First-principles data

Within r2SCAN+rVV10+SOC, the point defect $\mathrm{V_{Pt}}$[0] in hexagonal Zn$_3$NiPt$_2$La$_3$ [P$\bar{6}$2m] (27-atom cell, μ$_i$ = μ$_i$(pure element)) (remark: doubtful: it includes the strain energy of another functional's geometry) is found to have a formation enthalpy of 2.18 eV.
The point defect $\mathrm{Al_{In}}$[0] (next to 4 P) in monoclinic AlIn$_3$P$_3$Sb [Pm] (cell size N$_{atoms}$ = 32) was studied in HISS, where its calculated largest energy gap near the Fermi level equals 0.832 eV and its calculated HOMO-LUMO energy gap ΔE$_{HL}$ equals 0.832 eV.
Within RS-DDH, the point defect $\mathrm{Zn_{Nb}}$ in monoclinic NbLaBa$_2$O$_6$ [C2/m] (1 out of 4) (remark: doubtful) is found to have a calculated largest energy gap near the Fermi level of 3.383 eV and a net spin magnetisation per cell of 1 μ_B.
Within DFT (r2SCAN), the point defect $\mathrm{Cu_{Au}}$ in cubic ZnAuLaCa [F$\bar{4}$3m] (1 out of 8) is found to have an average DOS within approximately ±0.4 eV of the Fermi level of 0.653 states/eV per atom.
Within PET-OMat-S (machine-learned potential), the point defect $\mathrm{Fe_{Co}}$ in hexagonal Al$_9$Co$_2$Sr [P6/mmm] (1 out of 4) is found to have an energy of substitution of 0.55 eV.
Within DFT-PBEsol, the point defect $\mathrm{Co_{Al}}$ in tetragonal AlPt$_3$ [I4/mcm] (1 out of 8) (remark: doubtful) is found to have a net spin magnetisation per cell of 3.721 μ_B.
Within rev-vdW-DF2, rhombohedral Bi$_3$Se$_4$ [R$\bar{3}$m] is found to have an average DOS within approximately ±0.4 eV of the Fermi level of 0.405 states/eV per atom.
A (001) slab of zirconia (approx. thickness 8 Å, S instead of the outermost O) was studied in PBE0@PBE, where its electron affinity equals 4.28 eV.